DFT results

| crystal | space group | functional | electron band mass [m_e] |
|---|---|---|---|
| Sr4SbAsI2 | P2/m | r²SCAN+rVV10 | 0.42 |
| Na2CuF4 | P21/c | DFT-r2SCAN | 8.80 |